BaCu [P6₃/mmc], (10-10) slab, 11.6-Å-thick slab
functional: PBE+D3(BJ)
density of states within about 0.2 eV of the Fermi level: 0.741 states/eV per atom

ordered ZnSe₀.₇₅S₀.₂₅ [P-43m]
functional: PBEsol
static permittivity: 10

ordered In₀.₇₅Ga₀.₂₅Te [I-42m], (100) slab, 8.3-Å-thick slab
functional: PBEsol
surface energy: 0.2 J/m²

KNaTe [Pnma], (001) slab, 13.9-Å-thick slab
functional: r²SCAN
mean distance to the nearest neighbour: 3.190 Å
distance between the film's outermost nuclei: 12.49 Å
shortest distance between two atoms: 2.988 Å

diamond (carbon), B(C) defect, site fraction 1/54
functional: LDA
remark: doubtful
substitution energy: 1.2 eV

ordered Sn₀.₅Ge₀.₅O₂ [Cmmm], (100) slab, 9.7-Å-thick slab
functional: PBEsol
electron affinity: 7.1 eV

willemite-II silicon nitride, neutral Hᵢ defect, simulation box of 28 atoms
functional: PBEsol
largest shift of a host atom: 0.091 Å

Mg4AlSb [R-3m]
functional: LDA
density of states within about 0.2 eV of the Fermi level: 0.190 states/eV per atom

Ge₂BiSbTe₅ [Cm], neutral V(Te) defect (site 4 of 5), simulation box of 36 atoms
functional: PBEsol
mean outward shift of the defect site's first shell of neighbours: -0.071 Å
largest shift of a host atom: 0.738 Å

Ru₂Ir [Immm]
functional: RPBE
density of states within about 0.2 eV of the Fermi level: 1.014 states/eV per atom
mean Fermi velocity: 5.623 10⁵ m/s

InGaAlN3 [P21], (100) surface, 4.9 Å film
functional: revPBE+D3(BJ)
ionization potential: 4.8 eV

Hf2N2O [I4/mmm], (101) surface, 11.2 Å film
functional: r²SCAN
electron affinity: 2.4 eV